Computed values

With DFT (r2SCAN), we obtain for Li2ZnSn2 (I41/amd) an imaginary dielectric function ε2 (interband only) at 0.5 eV of 7.4, an imaginary dielectric function ε2 (interband only) at 0.75 eV of 19, an imaginary dielectric function ε2 (interband only) at 1 eV of 21, an imaginary dielectric function ε2 (interband only) at 1.25 eV of 17, an imaginary dielectric function ε2 (interband only) at 1.5 eV of 19 and an imaginary dielectric function ε2 (interband only) at 2 eV of 24. Calculations on La2Pt4BiSb3 (P-4m2) with DFT (r2SCAN) yield an unscreened free-electron (Drude) plasma energy of 3.78 eV, a smallest eigenvalue of the unscreened plasma frequency tensor of 2.82 eV, a lowest bulk plasmon energy of 13.03 eV, an opaque-surface solar absorptance α_sol of 44 %, a VLT (10 nm film) of 27 % and a spectral width of the hyperbolic regime of 0.00 eV. Calculations on Mn3Ge2 (R-3m) with DFT (r2SCAN) yield an atomic volume of 15.1 Å³ per atom. With DFT (r2SCAN), we obtain for TiTa3B8 (P6/mmm) an imaginary dielectric function ε2 (interband only) at 3 eV of 8.4 and an imaginary dielectric function ε2 (interband only) at 5 eV of 9.1. Calculations on ZnAl (R-3m) with DFT (r2SCAN) yield a plasma frequency ωp of 10.23 eV, a square root of the mean-square Fermi velocity of 14.3 ×10⁵ m/s, a ρ0 × λ of 7.18 ×10⁻¹⁶ Ω m², a minimum plasma frequency of 9.81 eV, a maximum Drude plasma frequency of 11.03 eV and a ρ × λ (best axis) of 6.42 ×10⁻¹⁶ Ω m². With r2SCAN+rVV10, we obtain for C6H6B2O4F2 (P-1) a hole effective mass at 3 degrees from the crystallographic a direction of 1.7 m₀ and an effective hole mass along a direction 5 degrees from the crystallographic b axis of 8.7 m₀. With DFT (r2SCAN), we obtain for TaMnIrGa (F-43m) an incompressibility of 255 GPa. With DFT (r2SCAN), we obtain for Pd6Ag5Ga (Immm) an average Bader volume of Pd of 16.5 Å³, an average Bader volume of Ag of 15.8 Å³ and an average Bader volume of Ga of 11.5 Å³. With r2SCAN+rVV10, we obtain for La8GeSe3S4 (R-3m) (remark: metallic, and in good metals electrons carry most of the heat) a B/G ratio of 1.85, a longitudinal wave speed cL of 4.75 km s⁻¹, a shear-wave speed cs of 2.66 km s⁻¹, an average elastic wave velocity vm of 2.96 km s⁻¹, a Debye temperature θD of 294 K and a minimum lattice thermal conductivity of 0.62 W/(m K). With r2SCAN with spin–orbit coupling, we obtain for C13H17NO3 (P-1) a magnitude of the valence-band spin splitting of 0.00 meV, a spin-splitting coefficient αVB of 0.00 eV Å, a conduction-band spin splitting Δc of 0.00 meV and a SOC-induced spin-splitting parameter α (conduction band) of 0.00 eV Å. Calculations on Ta2Ni9Ge (P4/mmm) with DFT (r2SCAN) yield a NN Ta–Ni separation of 2.52 Å, a NN Ni–Ge separation of 2.53 Å and a nearest-neighbour spacing d(Ni–Ni) of 2.53 Å. With DFT (r2SCAN), we obtain for Zr2NbAl (P4/mmm) a reflectivity (450 nm) of 60 %, a reflectivity (550 nm) of 52 %, a reflectivity (633 nm) of 52 % and a reflectivity (650 nm) of 53 %.